Calculated properties

Q: What does hybrid DFT (HSE06) give for Ni$_{5}$Au in P4/mmm, tetragonal?
A: The density of states N(E) averaged over approximately E$_{F}$ ± 0.2 eV is 0.369 states/eV per atom, the spin polarization ratio near the Fermi energy is -41.91 % and the maximum site-projected spin moment is 1.130 μB.

Q: What does DFT (LDA) give for TiCo$_{5}$ in Cmmm, orthorhombic (on the lattice of TiIr5) (remark: doubtful)?
A: The density of states N(E) averaged over approximately E$_{F}$ ± 0.2 eV is 1.350 states/eV per atom, the spin polarization ratio near the Fermi energy is -65.46 % and the maximum site-projected spin moment is 1.583 μB.

Q: What does DFT (LDA) give for MgY$_{2}$Ni$_{2}$ in Immm, orthorhombic (at 1.5 GPa)?
A: The density of states N(E) averaged over approximately E$_{F}$ ± 0.2 eV is 0.741 states/eV per atom.

Q: What does HISS give for ZrCoZn in Cmcm, orthorhombic (+0.8% uniaxial strain along [001])?
A: The density of states N(E) averaged over approximately E$_{F}$ ± 0.2 eV is 0.389 states/eV per atom, the strain energy is 0.541 meV per atom and the applied uniaxial stress (σ > 0 for tension) is 1.407 GPa.

Q: What does hybrid DFT (HSE06) give for Y$_{3}$Ru$_{2}$Cd in P4/mmm, tetragonal (on the lattice of Y3Ru2In)?
A: The density of states N(E) averaged over approximately E$_{F}$ ± 0.2 eV is 0.607 states/eV per atom.

Task: estimate the vdW-DF3-opt2 result for VRh in P2/m, monoclinic (+2% biaxial strain in the (001) plane).
Answer: density of states N(E) averaged over approximately E$_{F}$ ± 0.2 eV 0.794 states/eV per atom, strain energy 14.03 meV per atom and ⟨σ$_{∥}$⟩ (tension positive) 7.873 GPa

Q: What does hybrid DFT (HSE06) give for AuInTe4 in C2/m (+1.5% biaxial strain in the (001) plane)?
A: The density of states N(E) averaged over approximately E$_{F}$ ± 0.2 eV is 0.110 states/eV per atom, the strain energy is 2.813 meV per atom and the ⟨σ$_{∥}$⟩ (tension positive) is 0.942 GPa.

Task: estimate the DFT (LDA) result for MgZr$_{3}$N in Pmmm, orthorhombic.
Answer: density of states N(E) averaged over approximately E$_{F}$ ± 0.2 eV 0.591 states/eV per atom

Task: estimate the DFT-PBEsol result for ordered InAs$_{0.25}$P$_{0.75}$ in Pm-3m, cubic (-1% uniaxial strain along [110]).
Answer: density of states N(E) averaged over approximately E$_{F}$ ± 0.2 eV 0.567 states/eV per atom, strain energy 0.471 meV per atom and applied uniaxial stress (σ > 0 for tension) -0.775 GPa

Q: What does DFT (r2SCAN) give for Al$_{2}$C in P-3m1, trigonal (on the lattice of Al2B)?
A: The density of states N(E) averaged over approximately E$_{F}$ ± 0.2 eV is 0.369 states/eV per atom.

Task: estimate the DFT-PBEsol result for Ti$_{2}$Cu$_{3}$Ga in R-3m, rhombohedral (on the lattice of Sc2Cu3Ga).
Answer: density of states N(E) averaged over approximately E$_{F}$ ± 0.2 eV 0.709 states/eV per atom, spin polarization ratio near the Fermi energy 5.90 % and maximum site-projected spin moment 1.127 μB

Q: What does DFT-PBEsol give for ordered ScP$_{0.25}$As$_{0.75}$ in Cmmm, orthorhombic (-3% uniaxial strain along [010])?
A: The density of states N(E) averaged over approximately E$_{F}$ ± 0.2 eV is 0.143 states/eV per atom, the strain energy is 13.12 meV per atom and the applied uniaxial stress (σ > 0 for tension) is -7.639 GPa.

Task: estimate the DFT (LDA) result for Mn$_{2}$FeGe in F-43m, cubic (remark: doubtful).
Answer: density of states N(E) averaged over approximately E$_{F}$ ± 0.2 eV 0.420 states/eV per atom, average Fermi velocity 1.760 10⁵ m/s, spin polarization ratio near the Fermi energy 57.34 % and maximum site-projected spin moment 2.198 μB

Q: What does LAK give for Hf$_{6}$PtAl$_{2}$ in P-62m, hexagonal (at 8 GPa)?
A: The density of states N(E) averaged over approximately E$_{F}$ ± 0.2 eV is 0.640 states/eV per atom.

Task: estimate the SOGGA11 result for PtAgCu in I4mm, tetragonal.
Answer: density of states N(E) averaged over approximately E$_{F}$ ± 0.2 eV 0.414 states/eV per atom

Q: What does DFT-PBEsol give for NiAs-type SnCu?
A: The density of states N(E) averaged over approximately E$_{F}$ ± 0.2 eV is 0.313 states/eV per atom, the average Fermi velocity is 11.34 10⁵ m/s, the Hill shear modulus is 39.09 GPa, the Hill-averaged Young's modulus is 102.7 GPa, the stiffness matrix element C11 is 131.3 GPa and the stiffness matrix element C12 is 83.04 GPa.